(110) surface of aluminum, initially bare, with 4.4 chlorine atoms added per square nanometer, recoil ejection of AlCl from the surface, kick along the outward normal to the group fragment of 1 Al and 1 Cl as a whole with ligands that it shared with its neighbours, which has 7 Al-Al, 1 Al-Cl and 1 Cl-Al bonds to the surface and whose Al lies 2.12 Å below the highest atom, 0.90 nm² cell at 0 K | r²SCAN molecular dynamics (remark: this method missed its lab check on differences between elements' cohesive energies; it probably has to squeeze past another atom; the threshold for a recoil of one of its atoms alone could be quite different) | energy threshold for recoil-induced ejection (E_thr) 3.15 eV | E_th(recoil)/E_removal(frozen atoms) 1.10